- Ir2O2F3 in C2/c: HSE density of states within about 0.4 eV of the Fermi level 0.291 states/eV per atom
- TiMo3Si2C6 in P3m1, B substituting for C (site 5 of 6), 1 in 24: GAM (remark: doubtful: the cells may differ in a second way, such as a distortion that only some of them made, so their differences needn't come from the stated change) density of states within about 0.4 eV of the Fermi level 0.436 states/eV per atom
- Ta4NbN5 in Cm: HSE density of states within about 0.4 eV of the Fermi level 0.027 states/eV per atom
- SrMg2PtGe in I4mm, neutral Pt interstitial, 25-atom cell: r²SCAN density of states within about 0.4 eV of the Fermi level 0.415 states/eV per atom
- chromium gallium carbide MAX phase, tantalum-on-gallium substitution, 1 out of 8: r²SCAN (remark: doubtful) density of states within about 0.4 eV of the Fermi level 0.615 states/eV per atom, spin polarisation near the Fermi level 27.57 %, net spin moment of the cell 13.46 μB, largest spin moment on one atom 2.142 μB
- HfTiZr4N2 in C2/m: GGA-PBEsol density of states within about 0.4 eV of the Fermi level 0.656 states/eV per atom, energy of mixing from HfZr2N and TiZr2N in the Immm structure 9.671 meV/atom
- Yb4Rh7As6 in Im-3m: GGA-PBEsol (remark: doubtful) density of states within about 0.4 eV of the Fermi level 3.339 states/eV per atom, spin polarisation near the Fermi level -22.95 %
- La4Ag3Sn in I4/mmm, indium-on-tin substitution, 1 out of 4: HSE density of states within about 0.4 eV of the Fermi level 0.826 states/eV per atom
- Ti3PdAl2 in Cmmm, Au substituting for Pd, 1 in 6: GGA-PBEsol density of states within about 0.4 eV of the Fermi level 0.984 states/eV per atom
- BaScO3 in Pm-3m, hafnium-on-scandium substitution, 1 out of 8: SG4 density of states within about 0.4 eV of the Fermi level 0.924 states/eV per atom
- Zr6In2N in Fm-3m: HSE12s density of states within about 0.4 eV of the Fermi level 0.829 states/eV per atom
- BaSr4Ca8 in C2/m: r²SCAN density of states within about 0.4 eV of the Fermi level 1.169 states/eV per atom, shear modulus (Hill average) 6.82 GPa, Young's modulus (Hill average) 17.68 GPa, Poisson's ratio (Hill average) 0.296, longitudinal speed of sound in a polycrystal 3.335 km/s, transverse speed of sound in a polycrystal 1.794 km/s